First-principles data

With GGA-PBEsol, we obtain for TiRuAl2 in Fm-3m a density of states within about 0.2 eV of the Fermi energy of 1.102 states/eV per atom, a mean Fermi velocity ⟨vF⟩ of 2.406 10⁵ m/s, a near-EF spin polarization of 54.13 % and a largest atomic spin magnetic moment of 0.362 Bohr magnetons.
Calculations on MgTl2Se4 in R-3m with SOGGA11-X yield a calculated Eg of 2.29 eV.